Computed values

According to DFT-r2SCAN, Nb₁₄SbW (space group Cmmm, orthorhombic) has an electrons per atom (filled shells, Sb 5p) of 3.4 and a band centre from the Fermi level (filled shells, Sb 5p) of -4.45 eV.
At the r2SCAN+U level, La2NiO4 (space group Cmce) shows an electrons per atom (filled shells, O 2p) of 4.9 and a band centre from the valence band top (filled shells, O 2p) of -2.82 eV.
At the DFT-r2SCAN level, CCo₂La₂Si (space group Immm, orthorhombic) shows an electrons per atom (filled shells, Si 3p) of 3.1, a band centre from the Fermi level (filled shells, Si 3p) of -2.98 eV, an electrons per atom (filled shells, C 2p) of 3.2 and a band centre from the Fermi level (filled shells, C 2p) of -3.77 eV.
According to DFT-r2SCAN, Hf₃Ir₁₂V (space group P4/mmm, tetragonal) has an electrons per atom (filled shells, Hf 5d) of 3.1, a band centre from the Fermi level (filled shells, Hf 5d) of -3.38 eV, an electrons per atom (filled shells, V 3d) of 3.8, a band centre from the Fermi level (filled shells, V 3d) of -2.50 eV, an electrons per atom (filled shells, Ir 5d) of 7.9 and a band centre from the Fermi level (filled shells, Ir 5d) of -3.23 eV.
At the DFT-r2SCAN level, BiCu₅La₁₂ (space group Immm, orthorhombic) shows an electrons per atom (filled shells, La 5d) of 2.3, a band centre from the Fermi level (filled shells, La 5d) of -1.33 eV, an electrons per atom (filled shells, La 4f) of 0.1, a band centre from the Fermi level (filled shells, La 4f) of -1.20 eV, an electrons per atom (filled shells, Cu 3d) of 9.6 and a band centre from the Fermi level (filled shells, Cu 3d) of -3.31 eV.
According to DFT-r2SCAN, ScPtZn2 (space group Pmmn) has an electrons per atom (filled shells, Sc 3d) of 2.2, a band centre from the Fermi level (filled shells, Sc 3d) of -2.37 eV, an electrons per atom (filled shells, Pt 5d) of 9.1, a band centre from the Fermi level (filled shells, Pt 5d) of -3.63 eV, an electrons per atom (filled shells, Zn 3d) of 9.9 and a band centre from the Fermi level (filled shells, Zn 3d) of -7.56 eV.
According to r2SCAN+rVV10, Se₆Ta₂Ti (space group C2/m, monoclinic) has an electrons per atom (filled shells, Ti 3d) of 2.8, a band centre from the Fermi level (filled shells, Ti 3d) of -2.96 eV, an electrons per atom (filled shells, Ta 5d) of 3.8, an electrons per atom (filled shells, Se 4p) of 4.4 and a band centre from the Fermi level (filled shells, Se 4p) of -3.57 eV.
According to DFT-r2SCAN, ordered Hf₀.₅Zr₀.₅RhCuIn (space group P4̄m2, tetragonal) has an electrons per atom (filled shells, Cu 3d) of 9.7, a band centre from the Fermi level (filled shells, Cu 3d) of -3.41 eV, an electrons per atom (filled shells, In 5s) of 1.1, a band centre from the Fermi level (filled shells, In 5s) of -6.64 eV, an electrons per atom (filled shells, In 5p) of 2.5 and a band centre from the Fermi level (filled shells, In 5p) of -3.16 eV.
At the r2SCAN+U level, α-CuNaO₄P shows an electrons per atom (filled shells, Cu 3d) of 9.2, a band centre from the valence band top (filled shells, Cu 3d) of -3.23 eV, an electrons per atom (filled shells, P 3p) of 1.1, a band centre from the valence band top (filled shells, P 3p) of -5.19 eV, an electrons per atom (filled shells, O 2p) of 5.1 and a band centre from the valence band top (filled shells, O 2p) of -3.00 eV.
At the DFT-r2SCAN level, Ag₂BaInMg (space group I4̄m2, tetragonal) shows an electrons per atom (filled shells, In 5p) of 2.9 and a band centre from the Fermi level (filled shells, In 5p) of -2.16 eV.
At the DFT-r2SCAN level, PrEuCuS3 (space group Pnma) shows an electrons per atom (filled shells, Pr 5d) of 1.9, an electrons per atom (filled shells, Eu 5d) of 1.5, an electrons per atom (filled shells, Eu 4f) of 6.9, a band centre from the valence band top (filled shells, Eu 4f) of -0.09 eV, an electrons per atom (filled shells, Cu 3d) of 9.7 and a band centre from the valence band top (filled shells, Cu 3d) of -3.08 eV.
According to r2SCAN+rVV10, Ba3AsN (space group C2/m) has an electrons per atom (filled shells, Ba 5p) of 5.9, a band centre from the valence band top (filled shells, Ba 5p) of -13.12 eV, an electrons per atom (filled shells, As 4s) of 1.8, a band centre from the valence band top (filled shells, As 4s) of -8.99 eV, an electrons per atom (filled shells, As 4p) of 4.8 and a band centre from the valence band top (filled shells, As 4p) of -1.01 eV.